Simulation summary

We ran r2SCAN+rVV10 on an isolated Ni atom adsorbed on the basal plane of single-layer 1T-HfS2 and found that its shortest distance to an S atom at the transition state of the lowest-barrier hop is 2.08 Å, its height h at the TS of the most favorable hop, above the top atom of the clean surface is 0.66 Å, its q_Bader(TS), lowest-barrier hop is 0.25 e and its magnitude of the adatom's Hirshfeld magnetic moment (spin only) at the easiest hop's transition state is 0.00 μB.
We ran r2SCAN+rVV10 on a single Mo adatom on monolayer MoS2 under 3% of biaxial tension and found that its shortest distance to an S atom at the transition state of the lowest-barrier hop is 2.48 Å, its height h at the TS of the most favorable hop, above the top atom of the clean surface is 1.83 Å, its q_Bader(TS), lowest-barrier hop is 0.69 e and its magnitude of the adatom's Hirshfeld magnetic moment (spin only) at the easiest hop's transition state is 4.50 μB.
When a single Ru adatom on Cu(111) with a quarter monolayer of S is calculated with r2SCAN+rVV10 (remark: functionals disagree on its spin; the added element's arrangement is assumed), the shortest distance to an S atom at the transition state of the lowest-barrier hop is 2.34 Å, the height h at the TS of the most favorable hop, above the top atom of the clean surface is 0.34 Å, the q_Bader(TS), lowest-barrier hop is 0.52 e and the magnitude of the adatom's Hirshfeld magnetic moment (spin only) at the easiest hop's transition state is 2.21 μB.
When a single Co adatom on monolayer WS2 is calculated with r2SCAN+rVV10, the shortest interatomic distance to S at the equilibrium adsorption site (lowest in energy) is 2.09 Å, the adatom z coordinate at its ground-state site, with the clean surface's topmost atom at z = 0 is 0.98 Å, the Bader charge at the lowest-energy site is 0.50 e and the magnitude of the adatom's Hirshfeld magnetic moment (spin only) at the lowest-energy site is 1.13 μB.
We ran r2SCAN+rVV10 on an isolated Cu atom adsorbed on the basal plane of single-layer 1T-SnS2 (remark: may depend on the cell and k-mesh) and found that its shortest distance to an S atom at the transition state of the lowest-barrier hop is 2.16 Å, its height h at the TS of the most favorable hop, above the top atom of the clean surface is 0.70 Å, its q_Bader(TS), lowest-barrier hop is 0.51 e and its magnitude of the adatom's Hirshfeld magnetic moment (spin only) at the easiest hop's transition state is 0.00 μB.